{"formula": "ordered In0.6Ga0.4P", "sg": "C2, monoclinic", "case": "(1 0 0) surface, 13.5 Å thick", "xc": "DFT (r2SCAN)", "average nearest-neighbour interatomic distance [Å]": 2.425, "slab thickness between the outermost nuclei [Å]": 13.72, "min. internuclear distance [Å]": 2.238}